Formula & System & Theory & d(Pt–F) for the bond broken by the reaction [Å] & MBO of the Pt–F bond that breaks in the reaction & d(H–O) for the bond broken by the reaction [Å] & MBO of the H–O bond that breaks in the reaction & Distance between the Pt and O atoms that become bonded in the reaction [Å] & Mayer bond index of the Pt-O bond that the reaction creates \\
\hline
TS of the protolysis Pt(CH$_{3}$O)F$_{5}$(g) + CH$_{3}$OH(g) → Pt(CH$_{3}$O)$_{2}$F$_{4}$(g) + HF(g) & S = 1 pathway, step 2 of 2 & ωB97X-D3(BJ) & 2.41 & 0.21 & 3.33 & 0.00 & 2.80 & 0.11 \\